{"compound": "ZnCdMnO3", "space_group": "P-3m1", "system": "in the unit cell of MgCdZnO3", "method": "GGA-PBEsol", "net moment [μB per atom]": 0.8}
{"compound": "RuPbTeO6", "space_group": "P312", "system": "(0001) plane strained biaxially by +1%", "method": "SOGGA", "net moment [μB per atom]": 0.2}
{"compound": "Co2YP2", "space_group": "I4/mmm", "method": "vdW-DF-cx", "net moment [μB per atom]": 0.3}
{"compound": "α-O", "method": "r²SCAN+SOC", "net moment [μB per atom]": 1.0}
{"compound": "L12 Co3Ti", "space_group": "Pm-3m", "system": "(110) plane strained biaxially by -1.2%", "method": "BLYP+SOC", "net moment [μB per atom]": 0.6}
{"compound": "MnRb2Cl4Br2", "space_group": "I4/mmm", "system": "in the unit cell of K2MnCl4Br2", "method": "PBEsol+U", "net moment [μB per atom]": 0.3}
{"compound": "HfBiFeCaO6", "space_group": "R3", "method": "DFT-LDA", "remark": "not the ground state", "net moment [μB per atom]": 0.5}
{"compound": "CuGeF6", "space_group": "P-1", "method": "MS-B86bl", "net moment [μB per atom]": 0.1}
{"compound": "Co4AlIn2Ge", "space_group": "Pmmm", "method": "PBEsol+SOC", "net moment [μB per atom]": 0.2}
{"compound": "GaCu2Mn", "space_group": "Fm-3m", "method": "DFT-LDA", "net moment [μB per atom]": 0.8}
{"compound": "Co4NiTa", "space_group": "F-43m", "method": "GGA-PBEsol", "net moment [μB per atom]": 0.6}
{"compound": "CrSe2", "space_group": "R-3m", "method": "DFT-LDA", "net moment [μB per atom]": 0.7}
{"compound": "Ni3CoS4", "space_group": "P-43m", "method": "r²SCAN", "net moment [μB per atom]": 0.2}
{"compound": "FeC2N2Se2", "space_group": "C2/m", "method": "OFR2", "remark": "not the ground state", "net moment [μB per atom]": 0.6}
{"compound": "NiPd2Ta", "space_group": "P4/mmm", "method": "r²SCAN+SOC", "net moment [μB per atom]": 0.2}
{"compound": "PtNi5", "space_group": "P2/m", "method": "r²SCAN", "net moment [μB per atom]": 0.7}